| Compound | Case | Functional | Remark | Result |
|---|---|---|---|---|
| O vacancy decorated with 2 F atoms in the interfacial region of orthorhombic Hf0.5Zr0.5O2(100) on amorphous Al2O3 | in the amorphous Al2O3, 0.0 Å away from interface 1 | HSE06 | one site in one model; a metastable level; the glass itself may hold the carrier; this method missed its lab check | Fermi energy, from the orthorhombic Hf0.5Zr0.5O2 VBM, at which charge states 0 and -1 are equally stable 5.44 eV; Fermi energy, from the orthorhombic Hf0.5Zr0.5O2 VBM, at which charge states -1 and -2 are equally stable 5.31 eV |
| Zr_Si defect near the orthorhombic Hf0.5Zr0.5O2(100)/amorphous SiO2 interface | distance to interface 1 = 1.1 Å, in a-SiO2, O coordination number 4 | HSE06 | one site in one model; a metastable level; this method missed its lab check | Fermi energy, from the orthorhombic Hf0.5Zr0.5O2 VBM, at which charge states +1 and 0 are equally stable 0.73 eV; (+1/0) thermodynamic charge transition level referenced to the conduction-band minimum of orthorhombic Hf0.5Zr0.5O2, positive downward 4.84 eV; E(+1/0) − EV, with EV of amorphous SiO2 1.27 eV; E_CBM(a-SiO2) − ε(+1/0) 6.20 eV |